DFT results

Al$_3$GaO$_4$ (space group C2) by PET-OMat-S (machine-learned potential) => atomic volume 13.2 Å^3/atom
HfCr$_2$TiN$_2$ (space group Pm) by SevenNet-l3i5 (machine-learned potential) => atomic volume 11.6 Å^3/atom